Simulation summary

| formula | space group | theory | result |
|---|---|---|---|
| In₂ZrF₆ | C2/m, No. 12 | PET-MAD-S 1.6 (machine-learned potential) | bulk modulus 13 GPa |
| SrRh2P2 | I4/mmm | PET-OMAD-S (machine-learned potential) | V/N 17.9 Å³/atom |
| Pd₇Sb | Fm-3m, No. 225 | HSE | bulk modulus 171 GPa |
| Ta₂W₃Mo₂ | R-3m, No. 166 | PET-MAD-S 1.6 (machine-learned potential) | GH 96.92 GPa; E_VRH 250.3 GPa; C11 330.1 GPa; C12 134.3 GPa; C13 136.0 GPa; C33 324.3 GPa |
| Ba₃SrTe₂Br₄ | Pm, No. 6 | r2SCAN+D3(BJ) | V/N 40.8 Å³/atom |
| TaPt₂ | Immm, No. 71 | LDA | enthalpy of formation -0.77 eV/atom |
| PdCu₅ | P-62m, No. 189 | WC | density of states within about 0.2 eV of the Fermi energy 0.353 states/eV per atom |
| Sr₂CaSnSe₄ | P2/m, No. 10 | GGA-PBEsol | V/N 28.0 Å³/atom |